DFT results

DFT-r2SCAN gives InLa3 (space group I4/mmm) a plasma frequency ωp of 3.76 eV, an RMS Fermi velocity of 3.66 ×10⁵ m/s, a ρ·λ of 14.1 ×10⁻¹⁶ Ω m², a minimum plasma frequency of 3.66 eV, a largest principal plasma frequency of 3.80 eV and a ρλ along the most favorable axis of 13.8 ×10⁻¹⁶ Ω m².